First-principles data

aqueous [Pd(SO₄)(H₂O)₃] complex, square planar, singlet, ligand bound by 1 sulfuryl O; ligand, in any protonation state: sulfate by ωB97M-V/SMD//B3LYP-D4 with no outer waters => IAO net charge q(Pd) 1.04 e, total IAO charge on coordinated SO₄ -1.55 e, mean IAO partial charge on the H₂O ligands 0.17 e, IAO charge on the most positive H 0.451 e
[Pd(C₂H₃N₃)(H₂O)₃]2+ in water, square planar, singlet, ligand bound by 1 ring N, protonated at ring N; ligand, in any protonation state: 1,2,4-triazole by ωB97M-V/SMD//B3LYP-D4 with no outer waters => IAO net charge q(Pd) 1.04 e, intrinsic atomic orbital charge on the 1,2,4-triazole ligand 0.38 e, mean IAO partial charge on the H₂O ligands 0.19 e, IAO charge on the most positive H 0.454 e
[Pd(NH₂OH)(OH)(H₂O)₂]⁺ cation in water, square planar, singlet, ligand bound by 1 amine N, protonated at O on N; ligand, in any protonation state: hydroxylamine by ωB97M-V/SMD//B3LYP-D4 with no outer waters => IAO net charge q(Pd) 0.95 e, total IAO charge on coordinated NH₂OH 0.22 e, sum of IAO atomic charges over the OH ligand -0.51 e, mean IAO partial charge on the H₂O ligands 0.17 e, IAO charge on the most positive H 0.447 e